First-principles data

Formula; Symmetry; Functional; Hyperbolic bandwidth [eV]; Average interband contribution to Im(ε) in the 800–2500 nm range
Zn2Ga6Sn; C2/m; r2SCAN meta-GGA; 0.00; 88
ZrInGa2; P4/mmm; r2SCAN meta-GGA; 0.00; 34
YNi2Si3; I4/mmm; r2SCAN meta-GGA; 0.00; 29
Mg3RhZn; Pmmn; r2SCAN meta-GGA; 0.00; 35
Sr2Pd4Ge3P; P-4m2; r2SCAN meta-GGA; 0.00; 37
MnPd5Sn; P4/mmm; r2SCAN meta-GGA; 0.00; 22
CaAu4In2Al; R-3m; r2SCAN meta-GGA; 0.00; 45
SrIrO3; R-3c; r2SCAN meta-GGA; 0.00; 4.7